{"compound": "m-zirconium dioxide", "system": "Si_Zr defect, charge 0, C1 symmetry, local vibrational mode: the 3rd highest of 3", "method": "HSE06 at r²SCAN's lattice", "remark": "its lab check passed, but had no case like this; the structure may be metastable in r2SCAN; may lie within the host's longitudinal optical band", "wave number within the harmonic approximation [1/cm]": 852}
{"compound": "Pt", "space_group": "Fm-3m", "system": "free-standing 0.73 nm diameter [111] nanowire, 19 atoms per repeat", "method": "r²SCAN on rescaled PBEsol geometries", "maximum atomic magnetic moment [μ_B]": 0.62, "lowest site magnetic moment (largest moment taken as positive) [μ_B]": 0.18, "summed site magnetic moments Σm_i per 19-atom cell [μ_B]": 4.58}
{"compound": "a-SiO2 surface at a coverage of 4.1 OH/nm²", "system": "band of the Si-O stretch of OH bonded to Si (mixed with the bend of OH bonded to Si; motion of the slab's own bonds; the higher in wavenumber of 2 such; one mode per cell) at the reacting site after the step O-H* + HfCl4 → O-HfCl3* + HCl, cell area 1.5 nm²", "method": "r²SCAN+rVV10", "remark": "one small patch, and a learned potential made the glass; the product may have lower forms", "mean length of the bonds involved in the stretch [angstrom]": 1.591, "bond-projected interatomic force constant in Cartesian coordinates [eV/Å²]": 32.7, "fraction of the band's vibrational character from the assigned motion [%]": 41}
{"compound": "magnesia (MgO)", "space_group": "Fm-3m", "system": "(1 1 0) face, bulk cleaved between layers separated by 1.48 Å, 16.3 Å slab with Mg and O in each terminating layer, 1×1 in-plane cell, outermost O after relaxation", "method": "r²SCAN", "atomic displacement along the outward surface normal from the bulk-truncated position [angstrom]": -0.04, "displacement parallel to the surface from the ideal bulk site [angstrom]": 0.00, "q_Bader [e]": -1.64, "minimum O-Mg distance [angstrom]": 2.015}
{"compound": "gas-phase dissociative ionization e⁻ + AsH(iPr) → AsH + iPr⁺ + 2 e⁻", "method": "ωB97M-V//ωB97X-D3(BJ)", "remark": "not checked against measurements", "thermodynamic threshold (T = 0 K) [eV]": 9.53}
{"compound": "tetragonal (P42/nmc) ZrO2 with Ba on 6.25% of the cation sites and compensating vacancies on 3.12% of the O sites", "system": "clamped to the polar phase's (001) plane at -2% biaxial strain, in its own lowest orientation, one quasi-random Zr30Ba2O62 cell", "method": "r²SCAN+rVV10", "remark": "the tetragonal cell is distorted, and is tetragonal only on average", "Ba effective coordination number": 8.3, "average bond length of Ba [angstrom]": 2.650, "Zr effective coordination number": 6.5, "average bond length of Zr [angstrom]": 2.134, "O effective coordination number": 3.2, "average bond length of O [angstrom]": 2.139}
{"compound": "a-InGaZnO (In:Ga:Zn = 1:3:6)", "system": "Zn atom (bonded to 4 O; 3.41 Å from the defect) at an O vacancy holding one H (charge -1; as H on metal; the missing O was bonded to 1 Ga and 2 Zn; nearest metals Ga at 1.5 Å, Zn at 1.7 Å, Zn at 1.8 Å, Zn at 2.7 Å and Ga at 3.3 Å)", "method": "LAK on r²SCAN geometries", "remark": "such values missed their lab check; a learned potential made the glass; metals trap two of the electrons, and in HSE06 such forms are almost never as stable as charge +1", "zinc-67 quadrupolar coupling C_Q [MHz]": -23.1}
{"compound": "aqueous cleavage of the As-O bond of As(OH)2-OAs(OH)2 (a cluster model of the native oxide of a III-V compound of As) by acid hydrolysis with H3O⁺", "system": "3 extra explicit H2O, [etchant] = 1 M, associative pathway", "method": "B3LYP-D4/C-PCM", "remark": "this method missed its lab check; probably too high, as the hydronium must stay beside the bond", "Gibbs free energy increase at 25 °C between the two points that define the ωB97M-V barrier [kJ mol⁻¹]": 46.2}
{"compound": "InGaZnO4 in a low-density amorphous state at 5.24 g/cm³", "system": "Zn atom (neighbours O at 1.82, 1.94 and 1.97 Å; nearest metal Ga at 2.67 Å; 1.77 Å from the defect) at an O vacancy (charge +2; the missing O was bonded to 1 Ga and 3 Zn; nearest metals Zn at 1.8 Å, Ga at 2.0 Å, Zn at 2.8 Å, Zn at 2.8 Å and In at 3.5 Å)", "method": "LAK ΔSCF on r²SCAN geometries", "remark": "not checked against measurements; a learned potential made the glass; includes a lasting rearrangement of the glass; without the cell's charged background, about 0.2 eV higher per unit of positive charge", "Zn 2p core-level binding energy shift relative to the Zn average in the defect-free film [eV]": 0.61}
{"compound": "dangling bond on an N atom bonded to two Si, near the Si4O5N2–Si(001) interface", "system": "depth 3.7 Å in a-Si4O5N2 from interface 2, Fermi level at the Si valence-band maximum, referenced to H2 molecules", "method": "HISS", "remark": "one site in one model; not checked against measurements", "formation energy starting from the H-saturated site, charge state q = 0 [eV]": 2.93, "formation energy starting from the H-saturated site, charge state q = -1 [eV]": 3.19}
{"compound": "gas-phase electron-impact dissociative ionization InCl2(AsH3) + e⁻ → Cl⁺ + InCl(AsH3) + 2e⁻", "method": "B2GP-PLYP-D3(BJ)//ωB97X-D3(BJ)", "remark": "not checked against measurements", "thermodynamic threshold (T = 0 K) [eV]": 14.85}
{"compound": "c-[CCHCH2CHCHCHCHCH]* + O* → c-[CCCH2CHCHCHCHCH]* + OH* on Cu(111)", "method": "harmonic transition-state theory on rev-vdW-DF2", "remark": "this method missed its lab check on barriers", "200 °C forward rate constant per site at unit coverages, log10(k/s⁻¹)": 6.8, "300 °C forward rate constant per site at unit coverages, log10(k/s⁻¹)": 7.9, "400 °C forward rate constant per site at unit coverages, log10(k/s⁻¹)": 8.8, "base-10 logarithm of the per-site reverse rate constant in s⁻¹ at 300 °C and unit coverages": 4.6}
{"compound": "InMe3 adsorbed on aminated monoclinic HfO2(001), with 3.8 bridging NH2 and 3.8 bridging OH per nm²", "system": "adsorbed as the whole molecule, 0.95 per square nanometre", "method": "r²SCAN+rVV10", "remark": "the surface is metastable, as it has a lower form", "sum of the net atomic Bader charges over the adsorbate [e]": -0.05, "adsorption-induced vacuum level shift [eV]": 0.60}
{"compound": "first transition state in the aqueous cleavage of the Si-N bond of Si(OH)3-NH2 (a cluster model of silicon nitride) by water (helped by ethylenediamine)", "system": "3 further explicit waters, etchant at 1 mol/L, associative path; at this point: Si-O forms and H transfer", "method": "B3LYP-D4/C-PCM", "Si–N distance to the leaving group [angstrom]": 1.917, "imag. freq. (abs. value) [1/cm]": 168, "forming Si–O bond distance [angstrom]": 2.265, "angle θ between the incipient bond and the bond to the leaving group (LG) [degrees]": 172}
{"compound": "Si substituting for Mo at the coincidence interface of tetragonal MoSi2(110) with Ta-terminated WC-type TaN(0001)", "system": "one antisite atom per 0.71 nm², 4:9 coincidence of surface cells, 0.1° rotation, TaN strained by 2.8% and 2.5%", "method": "r²SCAN", "remark": "this method missed its lab check; an idealized interface, with no sites tried inside the TaN; the host has moments that may be an artifact; the conductor would break within itself first", "Rice–Wang ΔW_sep per antisite atom (MoSi2 fracture surface, < 0 embrittling) [eV]": -0.45, "change in work of separation normalized by interface area, antisite atom on the MoSi2 fracture surface [J m⁻²]": -0.10}
{"compound": "zinc-blende GeSi", "space_group": "F-43m", "system": "Al on Ge's site, ordered model, charge -1, no free-carrier scattering, 1e20 defects/cm³", "method": "r²SCAN + T-matrix and Boltzmann transport", "remark": "this method missed its lab check on dopants that give free carriers; the real, disordered material conducts heat much less well", "mean phonon-defect scattering rate τ⁻¹ at a frequency of 0.5 THz [ns⁻¹]": 0.0065, "mean phonon-defect scattering rate τ⁻¹ at a frequency of 1 THz [ns⁻¹]": 0.10, "mean phonon-defect scattering rate τ⁻¹ at a frequency of 1.5 THz [ns⁻¹]": 0.52, "mean phonon-defect scattering rate τ⁻¹ at a frequency of 2 THz [ns⁻¹]": 1.9, "mean phonon-defect scattering rate τ⁻¹ at a frequency of 3 THz [ns⁻¹]": 19, "mean phonon-defect scattering rate τ⁻¹ at a frequency of 4 THz [ns⁻¹]": 31}
{"compound": "amorphous Ga-Zn-O with Ga:Zn = 1:1", "system": "Ga atom (neighbours O at 1.82, 1.83, 1.92 and 1.92 Å; nearest metal Zn at 2.84 Å; 7.72 Å from the defect) at an O vacancy holding one H (charge 0; as H on metal; the missing O was bonded to 2 Ga and 2 Zn; nearest metals Zn at 1.9 Å, Zn at 2.0 Å, Ga at 2.4 Å, Ga at 2.4 Å and Zn at 3.1 Å)", "method": "LAK on r²SCAN geometries", "remark": "not checked against measurements; a learned potential made the glass; the isotropic part lacks core polarization; this form is never the stable one in HSE06", "a_iso for ⁶⁹Ga [MHz]": 53.3, "principal value of A(⁶⁹Ga) with the smallest magnitude [MHz]": 51.8, "intermediate-magnitude principal value of the ⁶⁹Ga hyperfine tensor [MHz]": 52.0, "⁶⁹Ga hyperfine tensor eigenvalue of greatest magnitude [MHz]": 56.3}
{"compound": "Ce-doped polar orthorhombic HfO2 (Pca2₁) with Ce on 12.5% of cation sites", "system": "σ = 0, Hf28Ce4O64 SQS (one configuration), monodomain, direction 1 = longest axis, direction 3 = +P defined from the fluorite structure", "method": "r²SCAN+rVV10", "remark": "not checked against measurements", "stiffness tensor element c44 [GPa]": 91, "stiffness tensor element c55 [GPa]": 87, "stiffness tensor element c66 [GPa]": 124}
{"compound": "reaction IrO(Cp)* → Ir(Cp)* + O* on Ir(211)", "method": "rev-vdW-DF2", "transition-state Ir–O bond length for the bond being broken [angstrom]": 2.44, "magnitude of the imaginary frequency at the transition state in the rigid-slab approximation [1/cm]": 166, "q_Bader(ads) at the TS [e]": -0.67, "ZPE correction to the forward barrier [eV]": -0.03}
{"compound": "amorphous In-Ga-O with In:Ga = 1:2", "system": "O atom (neighbours Ga at 1.98 Å (which has 5 O), In at 2.19 Å (5 O), Ga at 2.20 Å (6 O), In at 2.32 Å (4 O); 2.22 Å from the defect) at an O vacancy (charge +1; the missing O was bonded to 2 In and 1 Ga; nearest metals Ga at 1.9 Å, In at 2.1 Å, In at 2.4 Å, Ga at 3.0 Å and Ga at 3.4 Å)", "method": "LAK on r²SCAN geometries", "remark": "a learned potential made the glass; this form is never the stable one in HSE06", "spin-up minus spin-down s-electron count in the atomic PAW sphere [electrons]": 0.006, "n_p↑ − n_p↓ within the atomic PAW sphere [electrons]": 0.061}
{"compound": "interstitial oxygen in amorphous Ga2O3", "system": "site where the 0 charge state forms a peroxide anion, each O coordinated to two Ga, at 2.07 and 2.08 Å for one O and 1.92 and 1.96 Å for the other", "method": "HSE06 (relaxed in HSE06)", "remark": "a learned potential made the glass; not checked against measurements, and a related check on crystals missed; one site in one model", "U_eff [eV]": -0.69}
{"compound": "bare Al(111) surface", "system": "reaction SiMe3* → SiMe2* + Me* (further dissociation; following SiMe3(NMe2) → SiMe3* + NMe2*; the grafted Si is bonded to one Al of the surface), 1.10 nm² surface cell", "method": "rev-vdW-DF2//r²SCAN+rVV10", "remark": "not checked against measurements; the initial surface has a lower form", "Δ_rE [eV]": 0.04}
{"compound": "a stack of WSe2, MoSe2 and WSe2 (bottom to top) in AbA BcB AbA stacking", "system": "sites lettered from the bottom, anions in capitals, strained to a common lattice", "method": "r²SCAN+rVV10", "remark": "not checked against measurements", "vertical distance between the adjacent surface atomic planes of layers 1 and 2, counted from the bottom [angstrom]": 3.258, "vertical distance between the adjacent surface atomic planes of layers 2 and 3, counted from the bottom [angstrom]": 3.258}
{"compound": "c-[C(CHC)CCHCHCH]* → CCHCHCHCCHC* on Rh(211)", "method": "rev-vdW-DF2", "remark": "not checked against measurements", "energy of reaction with all species adsorbed separately [eV]": -0.22}